First-principles data

MoCoGa(110) surface [#216], thickness t = 11.8 Å / WC / work function 4.50 eV
YbCu2Si2(100) surface [#139], thickness t = 5.9 Å / PBEsol / work function 4.28 eV